Calculated properties

CaZnCoF₆ [P3̄1c, #163], at 300 K
functional: r2SCAN+U
κL ∥ a (within one 100 nm grain): 4.3 W/m-K
b-axis κph within one 100 nm crystallite: 4.3 W/m-K
c-axis lattice thermal conductivity of a single 100 nm grain: 3.2 W/m-K

SrCa3Hf4O12 [Pm], holes
functional: r2SCAN with spin–orbit coupling
absolute Seebeck coefficient S(T = 600 K) at doping level N = 1e+18 cm⁻³: 788 μV K⁻¹
absolute Seebeck coefficient S(T = 600 K) at doping level N = 1e+19 cm⁻³: 590 μV K⁻¹
absolute Seebeck coefficient S(T = 600 K) at doping level N = 1e+20 cm⁻³: 394 μV K⁻¹
absolute Seebeck coefficient S(T = 600 K) at doping level N = 1e+21 cm⁻³: 210 μV K⁻¹

Sc4SeS3 [Cmmm]
functional: DFT-r2SCAN
a-axis resistivity at 300 K: 61 μΩ-cm
300 K resistivity in the b direction: 42 μΩ-cm
resistivity ρc at T = 300 K: 34 μΩ-cm

SrLaAgTe₂S [Cmcm, #63]
functional: HSE06 with spin–orbit coupling
intrinsic conductivity per unit relaxation time (σ/τ) at T = 900 K: 0.0010 ×10¹⁸ per Ω m s

C6H12Cl2GeSe2 [Cmc21]
functional: DFT-HSE06
electronic contribution to the dielectric constant: 3.55
index of refraction: 1.88
optical anisotropy Δn: 0.417
electronic zero-frequency reflectivity R(0): 0.094
clamped-ion polarisability: 29.8 Å³ per formula unit

skutterudite-type NiSb₃
functional: PBEsol with spin–orbit coupling
TCR at 300 K: 0.35 % per K
electrical resistivity at 77 K: 7.6 μΩ-cm
8 nm wire resistivity at 300 K along the best of three axes: 56 μΩ-cm
current-weighted electron mean free path at 300 K: 5.0 nm
Drude lifetime τD at T = 300 K: 9.2 fs
electronic part of the thermal conductivity at 300 K derived from the electrical resistivity via the W–F law: 18 W/m-K

ZnAs (zinc monoarsenide) [Pbca, #61], holes in the valence band
functional: HSE06 with spin–orbit coupling
absolute Seebeck coefficient S(T = 600 K) at doping level N = 1e+18 cm⁻³: 504 μV K⁻¹
absolute Seebeck coefficient S(T = 600 K) at doping level N = 1e+19 cm⁻³: 309 μV K⁻¹
absolute Seebeck coefficient S(T = 600 K) at doping level N = 1e+20 cm⁻³: 135 μV K⁻¹

Zn3BeS4 [I-42m]
functional: DFT-r2SCAN
Zn-projected ⟨ωph⟩: 153 cm^-1
Be-projected ⟨ωph⟩: 472 cm^-1
S-projected ⟨ωph⟩: 283 cm^-1